DFT results

| compound | system | theory | remark | result |
|---|---|---|---|---|
| SiMe2(NMe2)2 adsorbed on bare RuAl(110) | undissociated, 1.00 molecules/nm² | vdW-DF2 | the same calculation in r2SCAN+rVV10 missed its lab check | adsorption energy (negative if bound) -0.70 eV |
| MeCHO adsorbed on amorphous SiO2 with 4.1 OH per nm² | undissociated, 0.69 molecules/nm² | r²SCAN+rVV10 | this method missed its lab check; one small patch, and a learned potential made the glass; the surface is metastable, as it has a lower form; at best metastable, as a reacted form is lower in r2SCAN+rVV10 | adsorption energy (negative if bound) -0.98 eV |
| MoO$_{2}$Br bound to the (001) face of β-Mo$_{2}$N terminated by both molybdenum and nitrogen | - | rev-vdW-DF2 | this method missed its lab check | adsorption energy (negative if bound) -5.47 eV; formation energy (against Mo(s), HBr(g), H2O(g) and H2(g)) -3.76 eV |
| Ti(NMe2)4 adsorbed on bare Ru(0001) | undissociated, 0.99 molecules/nm² | r²SCAN+rVV10 | this method missed its lab check | adsorption energy (negative if bound) -3.74 eV |
| EtOH adsorbed on Ir(111), with a quarter layer of O in fcc hollows (2×2) | undissociated, 0.98 molecules/nm² | vdW-DF2 | not checked against measurements | adsorption energy (negative if bound) -0.71 eV |
| Ti(OiPr)4 adsorbed on amorphous Al2O3 with 7.2 OH per nm² | undissociated, 0.45 molecules/nm² | ωB97M-V//r²SCAN+rVV10 | not checked against measurements; one small patch, and a learned potential made the glass; the surface is metastable, as it has a lower form; a bond of the surface opens | adsorption energy (negative if bound) -2.27 eV |
| dicobalt hexacarbonyl tert-butylacetylene adsorbed on bare monoclinic ZrO2(-111) | undissociated, 0.75 molecules/nm² | HSE06-D3//r²SCAN+rVV10 | not checked against measurements; at best metastable, as a reacted form is lower in r2SCAN+rVV10 | adsorption energy (negative if bound) -2.00 eV |
| NH$_{3}$ on amorphous Ta$_{2}$O$_{5}$ with 4.7 OH/nm² | undissociated, 0.79 molecules/nm² | rev-vdW-DF2//r²SCAN+rVV10 | not checked against measurements; one small patch, and a learned potential made the glass; the surface is metastable, as it has a lower form | adsorption energy (negative if bound) -1.01 eV |
| SiCl3I adsorbed on Si-terminated Mo3Si(110) | - | optB88-vdW//rev-vdW-DF2 | the same calculation in rev-vdW-DF2 missed its lab check; an adsorbed state has a lower form, perhaps behind a barrier | adsorption energy (negative if bound) -0.79 eV; formation energy (against HCl(g), SiH4(g), HI(g) and H2(g)) -3.88 eV |
| β-Si$_{3}$N$_{4}$(0001) surface bearing 6.0 OH and 6.0 NH per nm², with adsorbed XeF$_{2}$ | undissociated, 0.67 molecules/nm² | HSE06-D3//r²SCAN+rVV10 | not checked against measurements; the surface is metastable, as it has a lower form; at best metastable, as a reacted form is lower in r2SCAN+rVV10 | adsorption energy (negative if bound) -0.44 eV |
| H$_{2}$O adsorbed on the silicon-terminated (021) face of the C49 polymorph of TiSi$_{2}$ (a axis shortest, b axis longest) | - | optB88-vdW//rev-vdW-DF2 | the same calculation in rev-vdW-DF2 missed its lab check | adsorption energy (negative if bound) -0.39 eV |
| aniline adsorbed on Ge(100)-(2×1), with one H on each dimer atom | undissociated, 0.78 molecules/nm² | rev-vdW-DF2//r²SCAN+rVV10 | not checked against measurements | adsorption energy (negative if bound) -0.36 eV |
| HfCl$_{4}$ adsorbed on a freestanding MoS$_{2}$ monolayer with one S vacancy per 16 top-layer S sites | undissociated, 0.72 molecules/nm² | ωB97M-V//r²SCAN+rVV10 | not checked against measurements | adsorption energy (negative if bound) -0.65 eV |
| Hacac adsorbed on Al/Rh-terminated RhAl(110) | Hacac: acetylacetone (enol) | r²SCAN+rVV10//rev-vdW-DF2 | the same calculation in rev-vdW-DF2 missed its lab check | adsorption energy (negative if bound) -1.42 eV; formation energy (against CH4(g), H2O(g) and H2(g)) 4.60 eV |
| SiH2(NEt2)2 adsorbed on hydroxylated monoclinic HfO2(-111), with 2.3 terminal OH and 2.3 bridging OH per nm² | undissociated, 0.57 molecules/nm² | HSE06-D3//r²SCAN+rVV10 | not checked against measurements | adsorption energy (negative if bound) -1.62 eV |
| SiH(NMe2)3 adsorbed on bare NiSi(010), in the setting Pnma, whose b is the shortest axis | undissociated, 0.89 molecules/nm² | r²SCAN+rVV10 | not checked against measurements; the thin slab distorts; the surface is metastable, as it has a lower form; at best metastable, as a reacted form is lower in r2SCAN+rVV10 | adsorption energy (negative if bound) -1.95 eV |
| SiH$_{2}$I$_{2}$ adsorbed on silicon (100)-(2×1) terminated with one F per dimer atom | undissociated, 0.85 molecules/nm² | r²SCAN+rVV10 | not checked against measurements; at best metastable, as a reacted form is lower in r2SCAN+rVV10 | adsorption energy (negative if bound) -0.38 eV |
| NH$_{3}$/InAs(110), clean surface | undissociated, 0.64 molecules/nm² | HSE06-D3//r²SCAN+rVV10 | the same calculation in r2SCAN+rVV10 missed its lab check | adsorption energy (negative if bound) -1.17 eV |
| pyridine adsorbed on fluorinated bixbyite In2O3(111), with 3.4 bridging F per nm² | undissociated, 0.56 molecules/nm² | ωB97M-V//r²SCAN+rVV10 | not checked against measurements | adsorption energy (negative if bound) -1.53 eV |
| H$_{2}$O/β-Ga$_{2}$O$_{3}$(010) adsorption system, bare surface | undissociated, 0.73 molecules/nm² | r²SCAN+rVV10 | the surface is metastable, as it has a lower form | adsorption energy (negative if bound) -1.75 eV |
| BCl3 adsorbed on bare wurtzite ZnO(10-10) | coverage 0.75 per nm², intact | r²SCAN+rVV10 | not checked against measurements; at best metastable, as a reacted form is lower in r2SCAN+rVV10 | adsorption energy (negative if bound) -2.63 eV |
| HBr adsorbed on 4H-SiC(0001) with monolayer H termination of the top Si atoms | undissociated, 1.02 molecules/nm² | HSE06-D3//r²SCAN+rVV10 | not checked against measurements | adsorption energy (negative if bound) -0.20 eV |
| HCl adsorbed on GaN(0001) with OH on 3/4 of the top Ga atoms and H$_{2}$O on the remaining 1/4 | undissociated, 0.95 molecules/nm² | rev-vdW-DF2//r²SCAN+rVV10 | not checked against measurements; the slab has an unscreened polarization field; the surface is metastable, as it has a lower form; at best metastable, as a reacted form is lower in r2SCAN+rVV10 | adsorption energy (negative if bound) -0.42 eV |
| W(110) with adsorbed CO | - | optB88-vdW//rev-vdW-DF2 | the same calculation in rev-vdW-DF2 missed its lab check | adsorption energy (negative if bound) -1.95 eV; formation energy (against CH4(g), H2O(g) and H2(g)) 0.69 eV |